Simulation summary

formula & space group & method & remark & result \\
\hline
YGaF$_6$ & Fm$\bar{3}$m, #225 & rMGGAC & doubtful & hole conductivity effective mass (directional harmonic mean) 3.973 mₑ \\
SrGaPO & P3m1, #156 & DFT (r2SCAN) & - & hole conductivity effective mass (directional harmonic mean) 0.272 mₑ \\
MgScIrGe & F$\bar{4}$3m, #216 & TASK & - & hole conductivity effective mass (directional harmonic mean) 0.335 mₑ \\
BaSrLa$_4$Mg$_2$O$_{10}$ & I422, #97 & TASK & doubtful & hole conductivity effective mass (directional harmonic mean) 1.139 mₑ \\
Mg3Cd2HgSe6 & P3m1 & DFT-LDA & - & hole conductivity effective mass (directional harmonic mean) 0.203 mₑ \\
Ga$_4$AlP$_2$Bi$_2$Sb & Cm, #8 & hybrid DFT (HSE06) & - & hole conductivity effective mass (directional harmonic mean) 0.057 mₑ; mixing energy relative to Ga$_4$AlP$_2$Sb$_3$ and Ga$_4$AlP$_2$Bi$_3$ in the Cm structure 3.291 meV atom⁻¹ \\
CsRbLiRhBr$_6$ & P3m1, #156 & DFT (r2SCAN) & doubtful & hole conductivity effective mass (directional harmonic mean) 2.660 mₑ \\
Mg$_2$SnGeP$_4$ & I$\bar{4}$, #82 & DFT (r2SCAN) & - & hole conductivity effective mass (directional harmonic mean) 0.337 mₑ \\
orthorhombic CdZn3TeSSe2 & Amm2, no. 38 & DFT (r2SCAN) & - & hole conductivity effective mass (directional harmonic mean) 0.262 mₑ; maximum zone-centre vibrational frequency of the computational cell 257.6 cm^-1; mixing energy relative to CdZn$_3$S$_2$Se$_2$ and CdZn$_3$Te$_2$Se$_2$ in the Amm2 structure 57.02 meV atom⁻¹ \\
K$_2$MgBrClI$_2$ & Immm, #71 & TASK & - & hole conductivity effective mass (directional harmonic mean) 1.499 mₑ \\
Cs$_2$NaIrCl$_6$ & P$\bar{3}$m1, #164 & mBJ & - & hole conductivity effective mass (directional harmonic mean) 5.210 mₑ \\
YNbO$_4$ & I4$_1$/amd, #141 & DFT (PBEsol) & - & hole conductivity effective mass (directional harmonic mean) 1.493 mₑ; G$_{VRH}$ 42.60 GPa; Young's modulus E in the Hill approximation 115.7 GPa; elastic stiffness constant C$_{11}$ 236.1 GPa; elastic stiffness constant C$_{12}$ 70.76 GPa; elastic stiffness constant C$_{13}$ 85.11 GPa \\